{"formula": "BiKSe2", "sg": "R3m", "xc": "HLE16", "mean electron effective mass [m_e]": 0.30}